crystal	system	functional	remark	outward kinetic energy left to the Zn once it has escaped (estimated after a recoil of 9.847 eV) [eV]	outward kinetic energy left to the Zn once it has escaped (estimated after a recoil of 10.44 eV) [eV]	outward kinetic energy left to the Zn once it has escaped (estimated after a recoil of 11.67 eV) [eV]
adsorbate-free ZnO(10-10) (wurtzite)	recoil ejection of Zn from the surface, Zn bonded to 3 O atoms of the slab and 0.34 Å lower than the highest atom, initial velocity along the outward normal, 1.34 nm² supercell, T = 0 K	r²SCAN molecular dynamics	not checked against measurements	0.18	1.46	3.24